Simulation summary

- mu-Nb6Co7 (R-3m), (01-12) surface, ending in Nb2Co2 over Co: r²SCAN local magnetic moment of the topmost Co atoms 1.83 Bohr magnetons
- tetragonal O₃SnSr (I4/mcm), O self-interstitial: r2SCAN with HSE06 band edges (remark: further charges may be stable) zero-phonon line for hole capture in charge state -2 2.71 eV, reorganization energy for hole capture by the q = -2 defect 1.31 eV, average phonon energy for hole capture in charge state -2 34 meV, lower bound on the electron–phonon coupling strength (Huang–Rhys S) for hole capture at defect charge -2 38.9, classical hole capture barrier (q = -2) 0.37 eV, PL band maximum ħω_max for radiative capture of a VBM hole in charge state -2 1.40 eV
- anatase TiO2 (I41/amd), Nb on Ti's site next to a vacancy of Ti: r²SCAN metastable trap level Et − Ev (−/2−) 1.24 eV, metastable trap level Et − Ev (2−/3−) 0.37 eV
- half-Heusler RhSnTa, (331) surface plane, Ta-terminated, with Rh beneath: r²SCAN WF 4.2 eV
- O₁₁P₂W₂ (Pnma), small hole polaron: r²SCAN self-trapping energy 0.81 eV, trap level above the valence band edge 2.18 eV, energy cost of the lattice distortion 1.37 eV
- AgGaGeS4 (I-4), S vacancy, in the growth that favours it most: r2SCAN with HSE06 band edges formation energy (EF = Eg/2) 1.53 eV
- GeNTa₃ (Cmcm), (130) surface plane, Ge-terminated, with Ta beneath: r²SCAN surface energy per unit area 1.3 J m⁻²
- forsterite (Mg₂O₄Si) (Pnma), Li replacing Mg, site 4a at 0 0 0: DD-RSH-CAM (remark: further charges may be stable) trap level Et − Ev (0/−) 2.76 eV, trap depth Ec − Et (0/−) 6.35 eV
- B₆Ba₃O₁₆Si₂ (P1̄), F replacing O, site 2i at 0.2 0.32 0.99, in the growth that favours it most: r2SCAN with HSE06 band edges formation energy (EF = Eg/2) 0.73 eV
- Ga₂SSi (I4̄2d), S self-interstitial: r2SCAN with HSE06 band edges (remark: further charges may be stable) trap level Et − Ev (0/2−) 1.82 eV, trap depth Ec − Et (0/2−) 0.30 eV
- AgAlCd₂O₄ (I4̄2m), H interstitial: HSE06 trap level Et − Ev (+/0) 1.34 eV, trap depth Ec − Et (+/0) 0.02 eV
- monoclinic HfO₂ (P2₁/c), O self-interstitial complexed with W replacing Hf: HSE06 binding energy Eb (Fermi energy at mid-gap, isolated defects minus complex) 1.19 eV, binding energy Eb (neutral pair from neutral constituents, isolated defects minus complex) 2.53 eV
- PtSe₆Ta₂ (C2/m): r2SCAN+rVV10 E_exf per unit area 22.5 meV Å⁻², per-atom exfoliation energy 81 meV atom⁻¹, Fermi-level DOS of the isolated layer 0.16 per eV per atom, energy overlap between the valence and conduction bands of a single layer 0.46 eV, single-layer work function Φ 5.20 eV
- OZn, Pdᵢ diffusion, +1 charge state, unpaired electrons: 1: HSE06 (0 0 1) in-plane migration barrier 0.46 eV
- Ca2Mn3CuGe4 (P-4m2), (101) surface, ending in 2 Ca over MnCu: r²SCAN WF 2.3 eV
- Ce₂Sb (I4/mmm), (101) surface plane, Ce-terminated, with Ce and Sb beneath: r2SCAN+rVV10 WF 2.8 eV